NaMgBN2 [I-4m2]; MVS; directionally averaged hole effective mass (harmonic mean) 1.531 m0
Cs2SrCdBi2 [P-4m2]; DFT (PBEsol) (remark: doubtful: the gap is so narrow that the bands may be inverted); directionally averaged hole effective mass (harmonic mean) 0.546 m0
rubidium scandium indium iodide RbScIn2I6 [R3]; r2SCAN meta-GGA; directionally averaged hole effective mass (harmonic mean) 0.873 m0
Y2Tl2Te3S [Cm]; DFT-LDA; directionally averaged hole effective mass (harmonic mean) 0.383 m0
half-Heusler NbIrGe [F-43m]; DFT (PBEsol) (remark: doubtful); directionally averaged hole effective mass (harmonic mean) 0.664 m0
CsCdP [P63/mmc]; r2SCAN meta-GGA; directionally averaged hole effective mass (harmonic mean) 0.138 m0
Sr2NF [R-3m]; r2SCAN meta-GGA (remark: doubtful); directionally averaged hole effective mass (harmonic mean) 3.149 m0
InAl2P2N [I-4m2]; DFT-LDA; directionally averaged hole effective mass (harmonic mean) 0.199 m0; polycrystalline shear modulus in the Voigt-Reuss-Hill approximation 47.43 GPa; VRH-averaged elastic modulus E 123.0 GPa; single-crystal elastic constant C11 184.5 GPa; single-crystal elastic constant C12 65.23 GPa
copper aluminum iodide CuAlI4 [I-4]; DFT (PBEsol) (remark: doubtful); directionally averaged hole effective mass (harmonic mean) 0.936 m0
magnesium cadmium mercury sulfide MgCd4Hg3S8 [P3m1]; r2SCAN meta-GGA; directionally averaged hole effective mass (harmonic mean) 0.365 m0
LiZnBO3 [P-1]; optPBE-vdW (remark: doubtful); directionally averaged hole effective mass (harmonic mean) 2.669 m0
SrBaZnN2 [I4mm]; r2SCAN meta-GGA; directionally averaged hole effective mass (harmonic mean) 0.738 m0
Hg3Zn5S7Se [P3m1]; DFT (PBEsol); directionally averaged hole effective mass (harmonic mean) 0.230 m0; polycrystalline shear modulus in the Voigt-Reuss-Hill approximation 24.16 GPa; VRH-averaged elastic modulus E 64.77 GPa; single-crystal elastic constant C11 96.24 GPa; single-crystal elastic constant C12 51.06 GPa
Ag2ZnSiSe3S [Pmn21]; DFT (PBEsol) (remark: doubtful); directionally averaged hole effective mass (harmonic mean) 0.353 m0
In2GaAlSb2P2 [P1]; r2SCAN meta-GGA; directionally averaged hole effective mass (harmonic mean) 0.152 m0; frequency of the highest optical mode at Γ in the computed cell 410.7 cm-1; mixing energy relative to In2GaAlP4 and In2GaAlSb4 in the I-4 structure 31.07 meV atom⁻¹
Sr2Al2Si2P5N [P1]; DFT (PBEsol) (remark: doubtful); directionally averaged hole effective mass (harmonic mean) 0.611 m0